First-principles data

r2SCAN meta-GGA gives Ba2GeO4 (space group Pna21) a volume of 17 Å³ per atom. r2SCAN meta-GGA predicts that La2Ir2Al (space group Immm) has a volume of 22 Å³ per atom. r2SCAN meta-GGA predicts that AgAu6Sn2 (space group C2/m) has a volume of 20 Å³ per atom. r²SCAN+rVV10 gives Er1 In2 Se4 Sm1 (space group P2/m, monoclinic) a volume of 28 Å³ per atom. r2SCAN meta-GGA gives Be1 La1 N3 Ti1 (space group P2$_{1}$/m, monoclinic) a volume of 12 Å³ per atom. r2SCAN meta-GGA predicts that SrCuGa4 (space group Cmcm) has a volume of 19 Å³ per atom. r2SCAN meta-GGA predicts that Ga2 Ge1 Ni2 (space group P$\bar{3}$m1, trigonal) has a volume of 14 Å³ per atom. r2SCAN meta-GGA predicts that Co1 Fe3 (space group P4/nmm, tetragonal) has a volume of 12 Å³ per atom.